First-principles data

Formula  Space group  System  Functional  Remark  Base-10 logarithm of the solid solubility of chlorine at 100 °C in atoms per matrix atom  Base-10 logarithm of the solid solubility of chlorine at 400 °C in atoms per matrix atom  Base-10 logarithm of the solid solubility of chlorine at 800 °C in atoms per matrix atom
Hf  P63/mmc  Cl–vacancy complex, exposed to Cl2 gas at 1 bar, equilibrium vacancy population, compound formation suppressed  r2SCAN  not checked against measurements  -12.9  -8.8  -6.9
Ti2CN  I41/amd  interstitial Cl, Cl takes a site of C and pushes that atom out, under 1 bar of Cl2, if no compound forms  r2SCAN  not checked against measurements; the lowest interstitial has a host atom off its site, which may take a high barrier to reach; in the undisturbed crystal it would dissolve less, bind to vacancies much more strongly and perhaps move faster; the small cell strains the interstitial, raising its energy  -94.7  -54.5  -35.8
Ag  Fm-3m  Cl interstitial, HCl and H2 partial pressures of 1 bar each, compound formation neglected  PBEsol on rescaled r2SCAN geometries  not checked against measurements  -49.7  -29.7  -20.4
TiB2  P6/mmm  Cl interstitial, in equilibrium with Cl2 at 1 bar, compound phases excluded  r2SCAN+rVV10 on rescaled r2SCAN geometries  not checked against measurements  -166.4  -94.6  -61.3
Ni3Si  Pm-3m  Cl interstitial, in equilibrium with Cl2 at 1 bar, compound phases excluded  RPBE on rescaled r2SCAN geometries  not checked against measurements; the small cell strains the interstitial, raising its energy  -87.6  -50.3  -32.9